DFT results

Task: estimate the PBE-D4 result for Zr in siliceous CHA zeolite containing 0 Ge.
Answer: magnitude of the H₂O adsorption energy 78.0 kJ/mol, magnitude of the CH₃CN adsorption energy 103 kJ/mol, mass density 1.59 g cm⁻³ and Df 3.5 angstrom